DFT results

| Formula | Symmetry | System | experiment | Method | Remark | Result |
|---|---|---|---|---|---|---|
| tetragonal ZrRuCoP2 | I-4m2 | - | - | DFT (PBEsol) | - | lowest zone-centre optic mode frequency (negative when imaginary) 114.8 cm⁻¹; ρph(300 K) in the ab plane 36.94 micro-ohm cm; e-ph resistivity at 300 K (I ∥ c) 16.58 micro-ohm cm; λep 0.482; mean free path le of conduction electrons at 300 K 4.965 nm |
| trigonal CV2 | P-3m1 | +3% uniaxial strain along [0001], other dimensions held | unstrained VC0.5 (alloy, orthorhombic, Pbcn): band gap 0 eV (a metal, no gap) | hybrid DFT (HSE06) | - | calculated bandgap energy 0.00 eV |
| trigonal Ti3VC2P2 | P3m1 | - | - | DFT (PBEsol) | without LO-TO splitting | maximum zone-center phonon frequency (no LO-TO splitting) 612 cm⁻¹ |
| orthorhombic NbVIr2O8 | Immm | - | - | DFT (LDA) | - | density of electronic states g(E) within roughly 0.4 eV on either side of the Fermi level 0.480 states/eV per atom; largest local magnetic moment (spin contribution) 0.000 μB |
| orthorhombic Gd3Pd2Rh4In3 | Imm2 | - | - | DFT (PBEsol) | doubtful: the cell and its end members may not have kept one structure | GdPd2In–GdRh2In mixing energy (Fm-3m endmembers as reference) 25.00 meV/atom |
| monoclinic In4SnO8 | C2/m | -1.6% uniaxial strain along [001] | - | DFT (r2SCAN) | - | E_strain 1.196 meV/atom; uniaxial stress (+ tensile, − compressive) -1.678 GPa |
| rhombohedral SnSi9 | R3m | - | - | PET-MAD-S 1.6 (machine-learned potential) | without LO-TO splitting | maximum zone-center phonon frequency (no LO-TO splitting) 504 cm⁻¹ |
| wolframite InTaO4 | P2/c | - | - | DFT (PBEsol) | - | lowest zone-centre optic mode frequency (negative when imaginary) 105.1 cm⁻¹; average κL at 300 K 11.59 W/m-K; average κL at 300 K (isotopically pure) 11.59 W/m-K |